Simulation summary

compound; case; method; remark; result
pristine Ru(10-10); "reaction MoCl5 → MoCl4* + Cl* at a full inhibitor layer of (dimethylamino)trimethylsilane (bound by SiMe3(NMe2) → SiC5H14N* + ½ H2; 2.2 per nm²), less one molecule per cell,, 0.92 nm² cell, gas at 10 Pa"; transition-state theory on rev-vdW-DF2//r2SCAN+rVV10; "not checked against measurements; its electronic state is in doubt; r2SCAN+rVV10's magnetism here may be an artefact; with estimated vibrations"; "Arrhenius activation energy of the reaction from the adsorbed state (400 °C) 0.53 eV; log10 of the rate constant of the reaction from the adsorbed state in s⁻¹ (400 °C) 9.2; log10 of the reverse rate constant in s⁻¹ (400 °C) 8.4; log10 of the forward rate per site in s⁻¹, ignoring the reverse reaction (400 °C) 4.1"
amorphous HfO2 film surface with an areal OH density of 6.7/nm²; "reaction [C2H5O]* + Hf(NEtMe)4 → NEtMe* + [C2H5O]Hf(NEtMe)3 (Hf(NEtMe)4 = tetrakis(ethylmethylamido)hafnium) at a full inhibitor layer of ethanol (bound by EtOH + OH* → C2H5O* + H2O; 5.9 per nm²), less one molecule per cell,, 1.19 nm² cell, gas at 10 Pa"; transition-state theory on ωB97M-V//r2SCAN+rVV10; "not checked against measurements; crowded by its periodic images; from a constrained structure, not a true saddle; one patch of a glass that a learned potential made; with estimated vibrations"; "Arrhenius activation energy of the reaction from the adsorbed state (250 °C) 1.94 eV; log10 of the rate constant of the reaction from the adsorbed state in s⁻¹ (250 °C) -6.7"
bare W(110); "reaction [C6H5N]H* + Zr(NMe2)4 → [C6H5N]Zr(NMe2)3* + HNMe2 (Zr(NMe2)4 = tetrakis(dimethylamido)zirconium) at a full inhibitor layer of aniline (bound by aniline → C6H6N* + ½ H2; 2.7 per nm²), 1.48 nm² cell, gas at 10 Pa"; transition-state theory on rev-vdW-DF2//r2SCAN+rVV10; "not checked against measurements; with estimated vibrations"; "Arrhenius activation energy of the reaction from the adsorbed state (250 °C) 0.84 eV; log10 of the rate constant of the reaction from the adsorbed state in s⁻¹ (250 °C) -0.1; log10 of the reverse rate constant in s⁻¹ (250 °C) 3.9; log10 of the reaction probability per collision (250 °C) -12.0"
amorphous SiO2 with 4.1 OH per nm²; "reaction O-H* + Hf(NMe2)4 → O-Hf(NMe2)3* + HNMe2 (Hf(NMe2)4 = tetrakis(dimethylamido)hafnium) at a full inhibitor layer of (dimethylamino)dimethyl(octyl)silane (bound by SiMe2(nOct)(NMe2) + H* → SiC10H23* + C2H7N; 2.8 per nm²), 1.45 nm² cell, gas at 10 Pa"; transition-state theory on rev-vdW-DF2//r2SCAN+rVV10; "not checked against measurements; a higher saddle may lie on the way; an unconfirmed saddle; one patch of a glass that a learned potential made; the slab has a lower form; with estimated vibrations"; "Arrhenius activation energy of the reaction from the adsorbed state (250 °C) 2.99 eV; log10 of the rate constant of the reaction from the adsorbed state in s⁻¹ (250 °C) -18.9; log10 of the reaction probability per collision (250 °C) -30.6"
pristine Cu(111); "reaction HfCl4 → HfCl3* + Cl* at a full inhibitor layer of diethyl disulfide (bound by Et2S2 → 2 C2H5S*; 2.7 per nm²), less one molecule per cell,, 1.48 nm² cell, gas at 10 Pa"; transition-state theory on rev-vdW-DF2//r2SCAN+rVV10; "not checked against measurements; the inhibitors move aside, over an unknown barrier; the reference layer relaxed to a lower form; with estimated vibrations"; "Arrhenius activation energy of the reaction from the adsorbed state (250 °C) 0.48 eV; log10 of the rate constant of the reaction from the adsorbed state in s⁻¹ (250 °C) 8.5; log10 of the reverse rate constant in s⁻¹ (250 °C) 8.6; log10 of the forward rate per site in s⁻¹, ignoring the reverse reaction (250 °C) 4.1"
amorphous Al2O3 film surface with an areal OH density of 7.2/nm²; "reaction O-H* + InMe3 → O-InMe2* + CH4 (InMe3 = trimethylindium) at a full inhibitor layer of (dimethylamino)trimethylsilane (bound by SiMe3(NMe2) + H* → SiC3H9* + C2H7N; 2.7 per nm²), less one molecule per cell,, 1.11 nm² cell, gas at 10 Pa"; transition-state theory on r2SCAN+rVV10; "not checked against measurements; one patch of a glass that a learned potential made; the slab has a lower form; with estimated vibrations"; "Arrhenius activation energy of the reaction from the adsorbed state (250 °C) 0.80 eV; log10 of the prefactor of the reaction from the adsorbed state in s⁻¹ (250 °C) 13.2; log10 of the rate constant of the reaction from the adsorbed state in s⁻¹ (250 °C) 5.4; log10 of the reverse rate constant in s⁻¹ (250 °C) -6.9; Arrhenius activation energy of desorption of the gaseous product (250 °C) 0.27 eV; log10 of the prefactor of desorption of the gaseous product in s⁻¹ (250 °C) 14.7"
clean (100) surface of TiN; "reaction [C4H10O3P]* + Mo(CO)6 → [C4H10O3P]Mo(CO)5* + CO at a full inhibitor layer of butylphosphonic acid (bound by BuPO3H2 → PC4H10O3* + ½ H2; 5.6 per nm²), 1.78 nm² cell, gas at 10 Pa"; transition-state theory on optB88-vdW//r2SCAN+rVV10; "not checked against measurements; from a constrained structure, not a true saddle; with estimated vibrations"; "Arrhenius activation energy of the reaction from the adsorbed state (250 °C) 7.47 eV; log10 of the rate constant of the reaction from the adsorbed state in s⁻¹ (250 °C) -61.4; log10 of the reaction probability per collision (250 °C) -74.8"
amorphous Si3N4 with 4.3 NH2 and 4.3 NH per nm², carrying the product of N-H* + Ru(dmpd)2 → N-Ru(dmpd)* + Hdmpd; reaction Ru(dmpd)* + H2 → RuH(dmpd)* + H* (with that H on an atom that held the fragment), 1.16 nm² cell, gas at 10 Pa; transition-state theory on ωB97M-V//r2SCAN+rVV10; "not checked against measurements; its edge-sharing tetrahedra may be unusually reactive; one patch of a glass that a learned potential made; the precursor's own reaction is doubtful; the slab has a lower form"; "Arrhenius activation energy of the reaction from the adsorbed state (250 °C) 0.49 eV; log10 of the rate constant of the reaction from the adsorbed state in s⁻¹ (250 °C) 8.2; log10 of the reverse rate constant in s⁻¹ (250 °C) 6.2; log10 of the forward rate per site in s⁻¹, ignoring the reverse reaction (250 °C) -1.1"
pristine Pt(111); "reaction C5H7O2* + H2 → Hacac + H* at a full inhibitor layer of acetylacetone (enol) (bound by Hacac → C5H7O2* + ½ H2; 2.4 per nm²), 1.67 nm² cell, gas at 10 Pa"; transition-state theory on r2SCAN+rVV10; "this method missed its lab check on layers' densities and losses; the saddle may be that of another motion"; "Arrhenius activation energy of the reaction from the adsorbed state (250 °C) 0.32 eV; log10 of the prefactor of the reaction from the adsorbed state in s⁻¹ (250 °C) 10.5; log10 of the rate constant of the reaction from the adsorbed state in s⁻¹ (250 °C) 7.4; log10 of the reverse rate constant in s⁻¹ (250 °C) 5.8; log10 of the reaction probability per collision (250 °C) -4.9"
clean (100) surface of TiC; reaction HfCp(NMe2)3 → Hf(C5H5)(NMe2)2* + NMe2* (HfCp(NMe2)3 = (cyclopentadienyl)tris(dimethylamido)hafnium), 1.21 nm² cell, gas at 10 Pa; transition-state theory on r2SCAN+rVV10; "this method missed its lab check on sticking probabilities; a higher saddle may lie on the way; crowded by its periodic images; the saddle covers only part of the step; the saddle may be that of another motion"; "Arrhenius activation energy of the reaction from the adsorbed state (250 °C) 0.43 eV; log10 of the prefactor of the reaction from the adsorbed state in s⁻¹ (250 °C) 12.8; log10 of the rate constant of the reaction from the adsorbed state in s⁻¹ (250 °C) 8.6; log10 of the reverse rate constant in s⁻¹ (250 °C) 5.8; log10 of the forward rate per site in s⁻¹, ignoring the reverse reaction (250 °C) 3.8"
Si(100)-(2×1), with one H on each dimer atom, carrying the product of MoOCl4 → MoOCl3* + Cl* (opening one of the surface's Si-Si bonds); reaction MoCl3(μ-O)* + H2 → MoHCl2(μ-O)* + HCl, 1.18 nm² cell, gas at 10 Pa; transition-state theory on r2SCAN+rVV10; "not checked against measurements; a lower path may exist; the precursor's own reaction is doubtful"; "Arrhenius activation energy of the reaction from the adsorbed state (250 °C) 0.89 eV; log10 of the prefactor of the reaction from the adsorbed state in s⁻¹ (250 °C) 10.0; log10 of the rate constant of the reaction from the adsorbed state in s⁻¹ (250 °C) 1.4; log10 of the reaction probability per collision (250 °C) -11.6"
bare C54-TiSi2(001); "reaction MoCl5 → MoCl4* + Cl* at a full inhibitor layer of bis(dimethylamino)dimethylsilane (bound by SiMe2(NMe2)2 → SiC4H12N* + C2H6N*; 1.3 per nm²), less one molecule per cell,, 1.57 nm² cell, gas at 10 Pa"; transition-state theory on r2SCAN+rVV10; "not checked against measurements; its electronic state is in doubt; the slab has a lower form; with estimated vibrations"; "Arrhenius activation energy of the reaction from the adsorbed state (400 °C) 0.16 eV; log10 of the prefactor of the reaction from the adsorbed state in s⁻¹ (400 °C) 13.2; log10 of the rate constant of the reaction from the adsorbed state in s⁻¹ (400 °C) 12.0; log10 of the reverse rate constant in s⁻¹ (400 °C) 9.4; log10 of the forward rate per site in s⁻¹, ignoring the reverse reaction (400 °C) 4.1"
wurtzite CoO(0001) with 5.7 bridging OH per nm² (a model of cobalt's native oxide); "reaction [C2H5O]* + Hf(NMe2)4 → NMe2* + [C2H5O]Hf(NMe2)3 (Hf(NMe2)4 = tetrakis(dimethylamido)hafnium) at a full inhibitor layer of ethanol (bound by EtOH + OH* → C2H5O* + H2O; 5.7 per nm²), less one molecule per cell,, 1.40 nm² cell, gas at 10 Pa"; transition-state theory on r2SCAN+rVV10; "not checked against measurements; from a constrained structure, not a true saddle; with estimated vibrations"; "Arrhenius activation energy of the reaction from the adsorbed state (250 °C) 0.79 eV; log10 of the prefactor of the reaction from the adsorbed state in s⁻¹ (250 °C) 9.9; log10 of the rate constant of the reaction from the adsorbed state in s⁻¹ (250 °C) 2.3; log10 of the reaction probability per collision (250 °C) -11.5"
clean (110) surface of NiAl; "reaction Ru(EtCp)2 → C14H17Ru* + H* (by C-H scission; Ru(EtCp)2 = bis(ethylcyclopentadienyl)ruthenium) at a full inhibitor layer of butanethiol (bound by BuSH → C4H9S* + ½ H2; 6.5 per nm²), less one molecule per cell,, 0.92 nm² cell, gas at 10 Pa"; transition-state theory on optB88-vdW//r2SCAN+rVV10; "not checked against measurements; a higher saddle may lie on the way; a lower path may exist; the reference layer relaxed to a lower form; with estimated vibrations"; "Arrhenius activation energy of the reaction from the adsorbed state (250 °C) 3.89 eV; log10 of the rate constant of the reaction from the adsorbed state in s⁻¹ (250 °C) -23.5; log10 of the reverse rate constant in s⁻¹ (250 °C) 2.8; log10 of the reaction probability per collision (250 °C) -32.8"
amorphous WO3 with 4.1 OH per nm² (a model of tungsten's native oxide), carrying the product of O-H* + Ru(dmbd)(CO)3 → O-Ru(CO)3(dmbd·H)*; reaction Ru(CO)3(dmbd·H)* + H2 → RuH(CO)3* + dmbd·H2, 1.46 nm² cell, gas at 10 Pa; transition-state theory on r2SCAN+rVV10; "not checked against measurements; a higher saddle may lie on the way; one patch of a glass that a learned potential made"; "Arrhenius activation energy of the reaction from the adsorbed state (250 °C) 1.12 eV; log10 of the prefactor of the reaction from the adsorbed state in s⁻¹ (250 °C) 12.1; log10 of the rate constant of the reaction from the adsorbed state in s⁻¹ (250 °C) 1.3; log10 of the reverse rate constant in s⁻¹ (250 °C) 6.7; log10 of the reaction probability per collision (250 °C) -11.7"
amorphous MoO3 with 4.1 OH/nm² (model of the native oxide on Mo); "reaction [C2H5O]* + HfCl4 → Cl* + [C2H5O]HfCl3 at a full inhibitor layer of ethanol (bound by EtOH + OH* → C2H5O* + H2O; 3.4 per nm²), 1.46 nm² cell, gas at 10 Pa"; transition-state theory on ωB97M-V//r2SCAN+rVV10; "not checked against measurements; from a constrained structure, not a true saddle; its electronic state is in doubt; one patch of a glass that a learned potential made; with estimated vibrations"; "Arrhenius activation energy of the reaction from the adsorbed state (250 °C) 0.92 eV; log10 of the rate constant of the reaction from the adsorbed state in s⁻¹ (250 °C) 4.2"